DFT results

HISS gives a Si monovacancy near the interface between Si<sub>4</sub>O<sub>5</sub>N<sub>2</sub> and Si(001) (4-fold Si-coordinated site in Si, 3.3 Å away from interface 2, E<sub>F</sub> = E<sub>V</sub>(Si), μ from elemental Si) (remark: one site in one model; includes a wider rearrangement of the stack; probably a metastable form; not converged with the cell's size; not checked against measurements) a formation energy of the 0 charge state of 3.81 eV. rev-vdW-DF2 predicts that MoO<sub>2</sub>(NH<sub>3</sub>) on Mo/N-terminated β-Mo<sub>2</sub>N(001) (remark: this method missed its lab check) has a formation energy taking Mo(s), NH<sub>3</sub>(g), H<sub>2</sub>O(g) and H<sub>2</sub>(g) as the reference states of -3.20 eV. r2SCAN+rVV10//rev-vdW-DF2 predicts that Hf(N(CH3)2)3(NH2) adsorbed on Hf/N-terminated HfN(100) (remark: the same calculation in rev-vdW-DF2 missed its lab check) has a formation energy taking Hf(s), CH<sub>4</sub>(g), NH<sub>3</sub>(g) and H<sub>2</sub>(g) as the reference states of -0.27 eV. rev-vdW-DF2 predicts that the SiH<sub>3</sub>/Mo(110) adsorption system (remark: this method missed its lab check) has a formation energy (reference species: SiH<sub>4</sub>(g), H<sub>2</sub>(g)) of -2.11 eV. DD-PBE0 predicts that a single N<sub>2</sub> molecule in an interstitial position in amorphous Ga<sub>2</sub>O<sub>3</sub> (relative to N<sub>2</sub> gas with E<sub>F</sub> at the conduction band minimum, for a void-adjacent site whose q = 0 configuration is molecular N<sub>2</sub> with neither N metal-bound) (remark: a learned potential made the glass; not checked against measurements; without dispersion; one site in one model) has an energy required to form the defect in charge state 0 of 1.98 eV. RPBE//rev-vdW-DF2 predicts that the CHCC/Ru(10-11) adsorption system (remark: the same calculation in rev-vdW-DF2 missed its lab check) has a formation energy (reference species: CH<sub>4</sub>(g), H<sub>2</sub>(g)) of 3.93 eV. RPBE//rev-vdW-DF2 predicts that adsorbed CH<sub>3</sub>C(CH)NCH on Si-terminated CoSi<sub>2</sub>(111) (remark: the same calculation in rev-vdW-DF2 missed its lab check) has an E<sub>f</sub> [CH<sub>4</sub>(g)/NH<sub>3</sub>(g)/H<sub>2</sub>(g) reference] of 6.00 eV. RPBE//rev-vdW-DF2 gives OH coadsorbed with EtCp on Ir(111) (EtCp preadsorbed at 1.9 nm⁻²) (lateral cell area: 1.61 nm²) (remark: the same calculation in rev-vdW-DF2 missed its lab check on clean surfaces) a formation energy (reference species: H<sub>2</sub>O(g), H<sub>2</sub>(g)) of 0.77 eV. DD-PBE0 gives interstitial O in amorphous In-Ga-Zn oxide (In:Ga:Zn = 1:3:2) (at a site where it rests at charge 0 as a peroxide ion, with O bonded to Ga at 1.87 Å, Zn at 2.06 Å, Zn at 2.44 Å, and O bonded to Zn at 1.94 Å, Zn at 1.99 Å, Fermi level at the conduction band minimum, against ½O2) (remark: a learned potential made the glass; not checked against measurements, and a related check on crystals missed; a single hole may be bound too weakly; one site in one model) an energy required to form the defect in charge state -1 of 0.24 eV. RPBE//rev-vdW-DF2 gives adsorbed CCHCHC on Rh(111) with preadsorbed O at 6.0 atoms/nm² (lateral cell area: 1.01 nm²) (remark: the same calculation in rev-vdW-DF2 missed its lab check on clean surfaces) a formation energy (reference species: CH<sub>4</sub>(g), H<sub>2</sub>(g)) of 6.41 eV and an adsorption energy penalty vs. the clean surface (positive = weaker binding) of 1.00 eV. optB88-vdW//rev-vdW-DF2 gives PH<sub>2</sub> on the Si-terminated IrSi(011) surface (axes b < a < c) (remark: the same calculation in rev-vdW-DF2 missed its lab check) a formation energy (reference species: PH<sub>3</sub>(g), H<sub>2</sub>(g)) of -1.41 eV. r²SCAN gives the +2 charge state of the peroxide created when holes self-trap in amorphous 10:1:1 In-Ga-Zn oxide (on atoms within a few Å of an O site at the top of the valence band, originally bonded to Ga at 1.89 Å, In at 2.10 Å, In at 2.25 Å, In at 2.38 Å, Fermi level at the conduction band minimum, against the perfect film) (remark: a learned potential made the glass; not checked against measurements, and a related check on crystals missed; one site in one model; includes a lasting rearrangement of the glass) an energy required to form the defect in charge state +2 of 2.06 eV.